Computed values

Compound; Case; Theory; Remark; Result
Hf2Ga on H-terminated diamond(001); -; r2SCAN; -; interface energy per unit area 1.93 J/m²
C54-TiSi2(111)//Si(001) interface, P on Si site; 0.56·10¹⁴ at./cm²; r2SCAN; "an idealized interface; this method failed its lab check"; change in the conduction-band Schottky barrier with dopant segregation (doped − undoped) -0.02 eV
I4/mmm Rb2HgO2(001) on P-3m1 La2O3(0001); -; r2SCAN+rVV10 with HSE06 band edges; -; "ΔEv (Rb2HgO2 relative to La2O3) 2.27 eV; ΔEc (Rb2HgO2 relative to La2O3) 0.39 eV"
largely disordered PtY on amorphous Al2O3 with 2 O/nm² between them; -; r2SCAN; "a learned potential made the glass; this method failed its lab check"; effective workfunction Φ_eff 3.229 eV
P42/mnm TiO2(110) on P63mc CdS(11-20); -; r2SCAN+rVV10; -; "work of separation (WoS) 0.28 J/m²; shortest film–substrate distance 2.43 angstrom; interface dipole potential -0.53 eV"
Zr on an InGaP2 (110) substrate; -; r2SCAN with HSE06 band edges; "this method failed a lab check: a barrier's change between two contacts on one III–V crystal; this method failed a lab check: a barrier's change between two nitrides or other such compounds on Si or Ge"; "n-SBH 0.86 eV; p-SBH 0.87 eV"
BaZnF4 (010) (Cmc2_1)/ZnFe2O4 (110) (Fd-3m) junction; -; r2SCAN+rVV10 with HSE06 band edges; -; "ΔEv (BaZnF4 relative to ZnFe2O4) -3.00 eV; ΔEc (BaZnF4 relative to ZnFe2O4) 1.28 eV"
Ni3Sb on GaAs(001); -; r2SCAN with HSE06 band edges; this method failed its lab check; "n-SBH 0.66 eV; p-SBH 0.56 eV"
V3Si on an InAlP2 (110) substrate; -; r2SCAN with HSE06 band edges; "this method failed a lab check: a barrier's change between two contacts on one III–V crystal; this method failed a lab check: a barrier's change between two nitrides or other such compounds on Si or Ge"; "n-SBH 0.87 eV; p-SBH 1.36 eV"
CuI (100) (F-43m)/CdSnAs2 (100) (I-42d) junction, fit 2; -; r2SCAN+rVV10; not checked against measurements; "ΔEv (CuI relative to CdSnAs2) -0.04 eV; ΔEc (CuI relative to CdSnAs2) 1.49 eV"
Rh (111)/ζ-Fe2N-structured Mo2C (101) interface; -; r2SCAN+rVV10; -; vertical distance across the interface 1.88 angstrom
CrSBr (001) (Pmmn)/SnS2 (0001) (P-3m1) interface; -; r2SCAN+rVV10; -; "work of separation (WoS) 0.18 J/m²; shortest film–substrate distance 3.49 angstrom; interface dipole potential 0.00 eV"
SrPd2 (110) (Fd-3m)/Co2FeAl (110) (Fm-3m) interface; -; r2SCAN+rVV10; -; "work of separation (WoS) 2.93 J/m²; shortest film–substrate distance 2.42 angstrom; Φ(SrPd2) − Φ(Co2FeAl) -1.04 eV"
Nb2B3 (010) (Cmcm)/NaMgAs (001) (P4/nmm) interface; -; r2SCAN+rVV10; -; "shortest film–substrate distance 2.76 angstrom; interface dipole potential 2.82 eV"
Fm-3m CsF(100) on P2/c MgWO4(010); -; r2SCAN+rVV10; -; "work of separation (WoS) 0.53 J/m²; shortest film–substrate distance 1.91 angstrom; interface dipole potential -1.80 eV"
R-3m RbHoSe2(10-14) on P-3m1 Cs2PtC2(10-10); -; r2SCAN+rVV10; -; "work of separation (WoS) 0.22 J/m²; shortest film–substrate distance 3.32 angstrom; interface dipole potential 0.76 eV"